Calculations on aqueous [Cu(C5H7O2)(H2O)4]⁺ (octahedral, doublet, ligand bound by 2 carbonyl O; ligand, in any protonation state: acetylacetonate) with ωB97M-V/SMD//B3LYP-D4 with 12 explicit outer waters yield a total intrinsic atomic orbital (IAO) charge on the outer waters of 0.23 e.
With ωB97X-D3(BJ), we obtain for gaseous Ru(SiH3)(CH3)(CO)2 a dipole moment μ of 2.51 D.
Calculations on the reaction MoO2(acac)2 → C10H13MoO6* + H* (by C-H scission; MoO2(acac)2 = bis(acetylacetonato)dioxomolybdenum) at a full inhibitor layer of butanethiol (bound by BuSH → C4H9S* + ½ H2; 5.9 per nm²) on Mo(110) (clean surface) (in-plane cell area 1.54 nm², pressure of the gas 10 Pa) with transition-state theory on optB88-vdW//r2SCAN+rVV10 (remark: not checked against measurements; from a constrained structure, not a true saddle; the final products' energy is unknown; the inhibitors move aside, over an unknown barrier; with estimated vibrations) yield a log10 of the site-normalised net rate (s⁻¹) at 150 °C, parallel reactions not considered of -55.0, a log10 of the site-normalised net rate (s⁻¹) at 250 °C, parallel reactions not considered of -45.5 and a log10 of the site-normalised net rate (s⁻¹) at 350 °C, parallel reactions not considered of -39.1.
With r2SCAN meta-GGA, we obtain for Co migration by the interstitial mechanism in WC [P-6m2] a net atomic charge of Co from Bader analysis, lowest-energy state of -0.30 e, a Co magnetic moment in the lowest-energy configuration of 0.0 μB, a relaxation volume Ω_rel of the lowest-energy state of 12.9 Å3, a nearest cobalt-carbon separation in the lowest-energy state of 1.83 Å and a nearest cobalt-tungsten separation in the lowest-energy state of 2.32 Å.
Calculations on the reaction O-H* + ZnMe2 → O-ZnMe* + CH4 (first ligand exchange) on hydroxylated β-Ga2O3(010) with 5.8 terminal and 5.8 bridging OH/nm² (lateral cell area of 1.37 nm²) with transition-state theory on ωB97M-V//r2SCAN+rVV10 (remark: r2SCAN+rVV10 missed its lab check on barriers) yield a log10(rate/s⁻¹) per free site from the gas at 1 Torr, 300 °C of 4.6, a log10(rate/s⁻¹) per free site from the gas at 1 Torr, 400 °C of 4.2, a log10 k (s⁻¹) for barrier crossing from the adsorbed state, 100 °C of 8.4, a log10 k (s⁻¹) for barrier crossing from the adsorbed state, 200 °C of 9.4, a log10 k (s⁻¹) for barrier crossing from the adsorbed state, 300 °C of 10.0 and a log10 k (s⁻¹) for barrier crossing from the adsorbed state, 400 °C of 10.5.
With transition-state theory on rev-vdW-DF2//r2SCAN+rVV10, we obtain for bis(ethylcyclopentadienyl)ruthenium adsorbed on a full inhibitor layer of 3-hexyne (bound by hexyne + H* → C6H11*; 3.0 per nm²) on hydroxylated monoclinic ZrO2(-111), with 4.5 bridging OH per nm² (1.33 nm² cell) (remark: not checked against measurements; with estimated vibrations) a log10 k_des (k_des in s⁻¹) for desorption of the intact molecule at 150 °C of 11.9.
Calculations on Zr migration by the vacancy mechanism in Ag [Fm-3m] (path: the lowest for long-range travel, on Ag's site, paired with a vacancy of Ag) with r2SCAN meta-GGA (remark: a rival form or path lies close; the same calculation in PBEsol missed its lab check) yield a ΔP_min, lowest principal value of the transition-state elastic dipole tensor less the orientational average of the ground-state one (P > 0 for expansion) of -3.6 eV, a middle principal value of the elastic dipole difference between the transition state and the orientational average of the ground state, positive for expansion of 0.4 eV and a largest eigenvalue of ΔPij = Pij(saddle) − ⟨Pij(ground state)⟩ averaged over orientations (positive for lattice expansion) of 4.2 eV.
With r2SCAN meta-GGA, we obtain for V_O defect in the interface region of a-Al2O3 on a-SiO2 (distance to interface 1 = 4.7 Å, in a-SiO2, Si coordination number 2) (remark: one site in one model; shallow levels aren't counted) a stable charge state at the VBM of amorphous Al2O3 of 2 e and a charge state of lowest formation energy at the conduction band minimum of amorphous Al2O3 of 0.00 e.
Calculations on H interstitial in 1:2:1 (In:Ga:Zn) amorphous In-Ga-Zn oxide (charge: -1, geometry: hydroxyl, O–Ga: 1.89 Å, O–In: 2.31 Å, H to next O: 1.6 Å) with r2SCAN meta-GGA (remark: a learned potential made the glass; this method's wavenumbers just missed their lab check) yield a harmonic wavenumber of the O–H stretching mode of 2948 cm^-1, a r(O–H) of 1.003 Å and a net atomic charge of H from Bader analysis of 0.61 e.
Calculations on atomic O on the W(110) surface (1.8 O atoms/nm², most stable site) with rev-vdW-DF2 (remark: this method missed its lab check on pure metals) yield an E_ads(O) vs. H2O(g) − H2(g) (exothermic if < 0) of -1.95 eV.
Calculations on a Zn atom (bonded to 4 O at 1.92 to 2.00 Å) in amorphous 1:1:4 indium-gallium-zinc oxide (undefected host, quenched structure no. 4) with r2SCAN meta-GGA (remark: such values missed their lab check; a learned potential made the glass) yield a nuclear quadrupole coupling constant C_Q of ⁶⁷Zn of -14.2 MHz and an asymmetry ηQ of the quadrupole coupling tensor of 0.66.
Calculations on Y on Hf's site in monoclinic HfO2 [P21/c] (charge 0, spin 1/2, about C1 symmetry, nucleus: Hf with 7 O at 2.04 to 2.22 Å, 2.14 Å from the atom with the most spin, mean of 2 alike) with DD-PBE0 on HSE06 geometries (remark: a lower, rearranged state exists) yield a Voronoi spin population of the atom of -0.014 electrons.
With ωB97M-V//ωB97X-D3(BJ), we obtain for gaseous (CH3)2NC(NH)NCH(CH3)2 (remark: not checked against measurements) an AEA of 2.09 eV.
Calculations on an O atom (neighbours Ga at 1.86 Å (which has 4 O), Zn at 1.92 Å (3 O), Zn at 2.13 Å (4 O), In at 2.29 Å (6 O); 2.5 Å from the defect) at an O vacancy (charge +2; the missing O was bonded to 1 Ga and 3 Zn; nearest metals Zn at 2.2 Å, Ga at 2.5 Å, Zn at 2.6 Å, Zn at 2.7 Å and Zn at 3.4 Å) in amorphous 1:3:6 indium-gallium-zinc oxide with r2SCAN with half a core hole (remark: such values missed their lab check; a learned potential made the glass) yield a defect-induced shift of the same atom's O K-edge onset of 0.17 eV and a change in oxygen K-edge X-ray absorption centroid energy from that of the same atom without the defect of 0.09 eV.
Calculations on the gas-phase reaction BiCl2(hmds) → BiCl2 + hmds (hmds: bis(trimethylsilyl)amido) with a collision-limit estimate on ωB97M(2)//PBE0-D3(BJ) (remark: not checked against measurements) yield a common logarithm of an upper bound on the high-pressure-limit rate constant in s⁻¹ at 200 °C of -9.3, a common logarithm of an upper bound on the high-pressure-limit rate constant in s⁻¹ at 300 °C of -4.1 and a common logarithm of an upper bound on the high-pressure-limit rate constant in s⁻¹ at 400 °C of -0.4.
With rev-vdW-DF2, we obtain for RuH2(PF3) adspecies on the Al termination of RuAl(100) a net Bader charge of the adsorbate of -2.08 e, a ΔWF on adsorption, 1.07 nm² per adsorbate of 1.30 eV and a highest harmonic wavenumber of the adsorbate of 1686 cm^-1.